Computed values

1. α-cristobalite SiO2(101) with 4.9 single silanols per nm², band of the rock of CH3 bonded to O (2 modes per cell) at the reacting site after the step O-H* + Hf(MeCp)2Me(OMe) → O-Hf(MeCp)Me(OMe)* + MeCpH, 1.6 nm² cell: PBEsol (remark: such values missed their lab check in r2SCAN+rVV10; the product may have lower forms) harmonic wavenumber (intensity-weighted mean) 1144 cm-1